Computed values

Zn2AgMg6 [#164]
functional: r²SCAN
interband ε2 (3 eV): 5.2
interband ε2 (5 eV): 0.90

ZrRhSr2O6 [#225]
functional: r²SCAN
interband ε2 (0.5 eV): 1.1
interband ε2 (0.75 eV): 0.22
interband ε2 (1 eV): 0.06
interband ε2 (1.25 eV): 0.02
interband ε2 (1.5 eV): 0.02
interband ε2 (2 eV): 0.28